crystal & case & theory & remark & result \\
\hline
low-density a-InGaZnO4 containing one V_O, ρ = 5.24 g cm⁻³ & model 2 (168 atoms/cell) & DD-PBE0 + transition-state theory with r²SCAN prefactors & a learned potential made the glass; not checked against measurements & log10 of the defect's diffusivity in cm²/s (at 100 °C, Fermi level at the conduction band minimum, with trapping at charge 0) -37.4; log10 of the defect's diffusivity in cm²/s (at 200 °C, Fermi level at the conduction band minimum, with trapping at charge 0) -29.7; log10 of the defect's diffusivity in cm²/s (at 300 °C, Fermi level at the conduction band minimum, with trapping at charge 0) -24.7; log10 of the defect's diffusivity in cm²/s (at 400 °C, Fermi level at the conduction band minimum, with trapping at charge 0) -21.2 \\
O-site vacancy in amorphous quaternary In–Ga–Zn–O, In:Ga:Zn = 1:1:2 & model 6 (162 atoms/cell) & HSE06 (relaxed in HSE06) + transition-state theory with r²SCAN prefactors & a learned potential made the glass; not checked against measurements & log10 of the defect's diffusivity in cm²/s (at 100 °C, Fermi level at the conduction band minimum, with trapping at charge 0) -16.2; log10 of the defect's diffusivity in cm²/s (at 200 °C, Fermi level at the conduction band minimum, with trapping at charge 0) -13.1; log10 of the defect's diffusivity in cm²/s (at 300 °C, Fermi level at the conduction band minimum, with trapping at charge 0) -11.1; log10 of the defect's diffusivity in cm²/s (at 400 °C, Fermi level at the conduction band minimum, with trapping at charge 0) -9.7 \\
amorphous indium gallium oxide (In:Ga = 3:1 in atomic ratio) with interstitial hydrogen & model 4 (180 atoms/cell) & HISS + transition-state theory with r²SCAN prefactors & a learned potential made the glass; the activation energy is too high, to judge by measurements; the highest saddle's energy is only estimated & log10 of the defect's diffusivity in cm²/s (charge +1, at 100 °C) -15.6; log10 of the defect's diffusivity in cm²/s (charge +1, at 200 °C) -12.7; log10 of the defect's diffusivity in cm²/s (charge +1, at 300 °C) -10.8; log10 of the defect's diffusivity in cm²/s (charge +1, at 400 °C) -9.6 \\
O-site vacancy in amorphous quaternary In–Ga–Zn–O, In:Ga:Zn = 3:2:1 & model 5 (174 atoms/cell) & HSE06 (relaxed in HSE06) + transition-state theory with r²SCAN prefactors & a learned potential made the glass; not checked against measurements & log10 of the defect's diffusivity in cm²/s (charge +2, at 100 °C) -19.3; log10 of the defect's diffusivity in cm²/s (charge +2, at 200 °C) -15.5; log10 of the defect's diffusivity in cm²/s (charge +2, at 300 °C) -13.0; log10 of the defect's diffusivity in cm²/s (charge +2, at 400 °C) -11.2 \\